First-principles data

At the r2SCAN level, an O vacancy near the Al₂O₃/As-terminated GaAs(001) interface (4.0 Å into the amorphous Al₂O₃ from interface 1, the upper (001) face of GaAs terminated in arsenic, at a site bonded to 3 aluminum atoms) (remark: one site in one model; one charge is only metastable; not converged with the cell's size; a lower structure may be missing; the same calculation in HSE06 missed its lab check) shows a (+2/0) charge transition level above the VBM of GaAs of -0.07 eV.